Computed values

[TASK on r2SCAN geometries] AlN (P63mc) with Se on 6.25% of the N sites (3.0×10²¹ cm⁻³), periodic array of neutral dopants, at the undoped r2SCAN lattice, no spin-orbit coupling (remark: not checked against measurements; the structure may be peculiar to so small a cell): calculated mean energy of the second-lowest minority-spin impurity band in the gap above the valence band edge = 5.62 eV, calculated lower band edge of the second-lowest minority-channel impurity band in the gap above EV = 5.00 eV, calculated upper edge of the second-lowest minority-spin in-gap impurity band relative to the VBM = 5.91 eV, filling of the second-lowest spin-minority impurity band within the gap = 0.0 %, share of the second-lowest minority-spin impurity band in the gap residing on Se = 1 %, 2nd-lowest minority-spin in-gap IB weight on Se's neighbors = 41 %
[r2SCAN on HSE06 geometries] 4H-SiC, Ti–H defect pair (Ti_{Si}–H_{i}), 4H polytype, charge 0, spin 1/2, on the quasi-cubic site of Si, about Cs symmetry, nucleus: Si with 4 C at 1.83 to 1.90 Å, 3.16 Å from the atom with the most spin, mean of 2 alike (remark: this charge is never the stable one): spin density integrated over the atom's Voronoi cell = 0.004 electrons
[harmonic transition-state theory on r2SCAN+rVV10//rev-vdW-DF2] the reaction Ta(CH3)2(NH)Cl2* → Ta(CH3)2NCl2* + H* on N-terminated ε-TaN(10-11) (remark: the same calculation in rev-vdW-DF2 missed its lab check on barriers; the barrier may be far too high, as the path may not begin at the reactant's lowest pose): log10 of the rate constant of the forward reaction in s⁻¹ at 200 °C = 5.3, log10 of the rate constant of the forward reaction in s⁻¹ at 300 °C = 6.9, log10 of the rate constant of the forward reaction in s⁻¹ at 400 °C = 8.0
[PW6B95-D3(BJ)//ωB97X-D3(BJ)] gaseous Mo(PH2)Cl3 (remark: the singlet is spin-contaminated, so the true gap may be twice this): energy of the singlet state with respect to the triplet state = 31.9 kJ/mol
[B2GP-PLYP-D3(BJ)//ωB97X-D3(BJ)] gas-phase dissociative ionization e⁻ + AlMe(SMe) → AlMe + SMe⁺ (rearranged) + 2 e⁻ (remark: not checked against measurements): thermochemical threshold at 0 K = 10.26 eV
[r2SCAN on HSE06 geometries] HfO2 (Pca21), Ta on Hf's site next to interstitial H, charge -1, spin 1/2, about C1 symmetry, nucleus: O with 3 Hf at 2.05 to 2.14 Å and 1 Ta at 2.73 Å, 2.73 Å from the atom with the most spin (remark: the electron may be partly the host's own): CQ(¹⁷O) = -1.22 MHz, spin density integrated over the atom's Voronoi cell = 0.011 electrons
[HSE] cubic CdTe, Ru on the Cd site, net magnetization 3 μB (q = +1), 4 μB (q = 0), metastable geometry for q = +1 (remark: a lower electronic state was found): ε(+/0) − Ev = 0.15 eV, Ec − ε(+/0) = 1.36 eV
[r2SCAN on HSE06 geometries] α-Al2O3 (R-3c), C–F defect pair (C_{O}–F_{O}), charge +1, spin 1, about C1 symmetry, nucleus: O with 4 Al at 1.86 to 1.98 Å, 2.72 Å from the atom with the most spin (remark: the ground state is unsure; in a test radical the isotropic part was over 25% off the all-electron value): ¹⁷O hyperfine coupling (Axx + Ayy + Azz)/3 = -13.1 MHz, ¹⁷O anisotropic HFCC A_aniso (A∥ = A_iso + 2A_aniso) = -3.50 MHz
[r2SCAN+rVV10] hydroxylated α-cristobalite SiO2(101) (single silanols, 4.9 OH/nm²), reaction Mg-O-H* + SiMe3(NMe2) → Mg-O-SiMe3* + HNMe2 (next cycle's ligand exchange; following O-H* + MgCp2 → O-Mg(C5H5)* + CpH and then O-Mg(C5H5)* + H2O → O-Mg(OH)* + CpH; the grafted Mg is bonded to two O and one OH of the surface), periodic cell with a 1.63 nm² cross section (remark: this method missed its lab check on barriers; a higher saddle may lie on the way; other bonds change too; the reference surface relaxed to a lower form; the saddle covers only part of the step; the starting fragment isn't quite the equation's): reverse activation barrier Ea,r with respect to the adsorbed products = 1.22 eV, largest energy rise from any state to any later state along the reaction coordinate, including product desorption = 0.98 eV
[LAK on r2SCAN geometries] amorphous 2:1:3 indium-gallium-zinc oxide, O atom (bonded to 3 In and 1 Zn; 3.81 Å from the defect) at an O vacancy holding one H (charge +1; as H on metal; the missing O was bonded to 2 In and 2 Zn; nearest metals Zn at 2.0 Å, In at 2.1 Å, In at 2.4 Å, Zn at 2.5 Å and Zn at 3.5 Å) (remark: such values missed their lab check; a learned potential made the glass): nuclear quadrupole coupling constant C_Q of ¹⁷O = 2.12 MHz
[LAK on r2SCAN geometries] amorphous 1:4:1 indium-gallium-zinc oxide, Ga atom (bonded to 4 O at 1.81 to 1.88 Å) (the higher in coupling of 2 such), pristine structure from quench run 4 (remark: such values missed their lab check; a learned potential made the glass): NQCC C_Q for Ga-71 = 23.3 MHz
[HSE06-D3(BJ)//r2SCAN+rVV10] Si(100)-2×1 fully terminated by H–Si–Si–H dimers, reaction Si-H* + Ga(NMe2)3 → Si-Ga(NMe2)2* + HNMe2 (ligand exchange on a hydrogen-ended surface), periodic cell with a 1.18 nm² cross section (remark: its k-points omit Γ, so the gap may be too wide): calculated thin-slab band gap including surface states before the reaction = 2.12 eV, E_HOMO − E_vac of the slab before the reaction step = -5.51 eV, lowest unoccupied orbital energy of the unreacted slab on the vacuum scale = -3.38 eV, calculated electronic gap of the thin slab model with its surface states in the TS structure = 2.06 eV, calculated E_LUMO − E_HOMO of the thin slab after the step (surface states counted, any volatile product removed) = 2.13 eV, slab HOMO energy vs. vacuum after reaction (any gas-phase product removed) = -5.29 eV
[HSE] vacant O site near the junction of SiO2 with the (110) surface of Si, 2-coordinated site (all Si) in amorphous SiO2, 2.4 Å away from interface 1 (remark: one site in one model; this method missed its lab check): 29Si isotropic hyperfine interaction at the main spin-bearing atom, charge state +1 = -1106.6 MHz
[ωB97M-V//ωB97X-D3(BJ)] gas-phase ligand exchange Cu(acac)2 + Al(CH3)3 → Cu(acac)(CH3) + Al(acac)(CH3)2, acac: acetylacetonate (remark: not checked against measurements): molar reaction enthalpy ΔrH at T = 298 K = -93.7 kJ/mol, molar Gibbs energy change on reaction at 100 °C and a pressure of 1 bar = -99.0 kJ/mol, molar Gibbs energy change on reaction at 200 °C and a pressure of 1 bar = -101.0 kJ/mol, molar Gibbs energy change on reaction at 300 °C and a pressure of 1 bar = -103.2 kJ/mol, molar Gibbs energy change on reaction at 400 °C and a pressure of 1 bar = -105.4 kJ/mol
[r²SCAN] zinc-blende GaAs (F-43m), N on As's site next to Se on As's site, charge +1, Cs symmetry, local vibrational mode: the highest of 3: harmonic frequency ω = 478 cm⁻¹, harmonic vibrational frequency (64-site supercell, single k-point) = 470 cm⁻¹, localised-mode wavenumber in the harmonic approximation for ¹⁵N rather than ¹⁴N on the defect's N site = 463 cm⁻¹
[DFT-LDA] bilayer of H-WSTe (S-W-Te from the bottom) in AbA BaB stacking, sites labeled bottom to top, uppercase for anions and lowercase for cations (remark: not checked against measurements; rough, as the gap is nearly or fully closed): interlayer spacing d (between the facing atomic planes) = 3.109 Å, electrostatic potential of the top vacuum region relative to the bottom one = 2513.6 mV, rigid-layer shear (C) mode frequency = 18.2 cm⁻¹, layer-breathing mode (LBM) frequency for rigid layers = 28.6 cm⁻¹
[binary-encounter-Bethe (BEB) theory on Hartree-Fock orbitals with an ωB97M-V threshold] gaseous SiH2(vinyl), name: dihydrido(vinyl)silicon (remark: this method missed its lab check): maximum of the total ionization cross section σ_ion(E) for electron collisions = 9.04 Å²
[PBE0-D3(BJ)/SMD//B3LYP-D4] aqueous SiH2(GeH3)-GeH3 + HF2⁻ reaction (Si–Ge cleavage, SiGe cluster model), extra explicit waters: 2, etchant: 1 M, mechanism: associative (remark: this method missed its lab check): ΔG of the reactant complex vs. separated reactants (25 °C) = 29.1 kJ/mol, Gibbs free energy of the first transition state (Si-F bond formation) relative to the separated reactants at 25 °C = 63.4 kJ/mol, ΔG(INT1, adduct) at 25 °C relative to separated reactants = 57.6 kJ/mol, G(INT2) − G(separated reactants) at 25 °C (bond broken, new group on the center) = 89.0 kJ/mol, free energy of TS3 with respect to the isolated reactants at 25 °C for Si–F bond formation with 2 hydrogen transfers = 93.2 kJ/mol, Gibbs energy ΔG of the post-reactive complex relative to the reactants at infinite separation (25 °C) = -29.4 kJ/mol
[r2SCAN ΔSCF on r2SCAN+rVV10 geometries] hydroxylated wurtzite ZnO(0001), with 5.6 bridging OH per nm², Cl atom (bonded to 2 F, and to O of the surface) of intact adsorbed ClF3, coverage 0.92 per nm² (remark: not checked against measurements; the slab has an unscreened polarization field; partly dissociated, with a bond stretched by over 18%; at best metastable, as a reacted form is lower; a bond of the surface opens): Cl 2p3/2 CLS in the initial-state approximation, relative to Cl bonded to 3 F in an isolated ClF3 molecule = -3.23 eV
[r2SCAN+rVV10] Ga/P-codoped Hf0.5Zr0.5O2 in the antipolar Pbca phase, 9.38 cation% Ga and 9.38 cation% P, σ = 0, single SQS configuration, Hf13Zr13Ga3P3O64 (remark: not checked against measurements): shortest lattice parameter of the pseudocubic cell = 4.975 Å, median of the three pseudocubic lattice parameters = 5.110 Å, long-axis lattice parameter of the pseudocubic cell = 5.210 Å
[r2SCAN+rVV10 on r2SCAN geometries] interstitial Y in amorphous Ta2O5, q = +3, cell-to-cell mean (remark: not checked against measurements; a learned potential made the glass): migration energy barrier to a distance of 10 Å, referenced to the lowest site = 2.80 eV
[B3LYP-D4/C-PCM] intermediate (local minimum) of Ti-O bond breaking in Ti(OH)3-OTi(OH)3 (TiO2 cluster model) by HF and H3O⁺ in water, 3 further explicit waters, etchant at 1 mol/L, its parts already together, a path on which the metal first binds the new group; at this point: with the bond whole and a new group other than water on the metal: length of the Ti–O bond to the leaving group = 1.735 Å, new-bond length d(Ti–F) = 1.834 Å, angle between the newly formed bond and the leaving-group bond = 104 °
[rev-vdW-DF2] Ti(N(CH3)2)2Cl2 adsorbed on Si-terminated C54-TiSi2(111) precovered with 7.3 CH3 per nm², simulation cell of 1.36 nm² in the surface plane (remark: this method missed its lab check on clean surfaces; the surface itself rearranges; the layer rearranges into a lower form than its reference; an adsorbed state may be short-lived; the layer has a lower arrangement that the search missed; may include a further rebuilding of the surface; it binds differently on the clean surface): coverage-induced change in adsorption energy from the clean surface (positive if weaker) = 1.35 eV
[PBEsol at r2SCAN's lattice] zincblende InP (F-43m), O–Si defect pair (O_{P}–Si_{In}), charge +2, Cs symmetry, local vibrational mode: the 2nd highest of 7 found about its light atoms, an asymmetric P-Si-P stretch (remark: the defect has a further local mode, which wasn't calculated): harmonic vibrational frequency (64-site supercell, single k-point) = 417 cm⁻¹